When Si substituting for Rh in Rh (Fm-3m) (1 in 27) is calculated with HSE, the substitutional energy is -1.94 eV.